Q: What does RPBE//rev-vdW-DF2 give for the reaction Ir(acac)* → Ir(CH₃C(O)CHC(CH₂)O)* + H* on Ir(100) (acac: acetylacetonate) (remark: this method puts whole depositions too far uphill)?
A: The reaction energy relative to isolated adsorbed species, without coadsorbate interactions is -0.40 eV.